First-principles data

compound & symmetry & method & net spin moment [μ_B/atom] \\
\hline
CdMgSe2 & Pna21 & DFT (r2SCAN) & 0.00 \\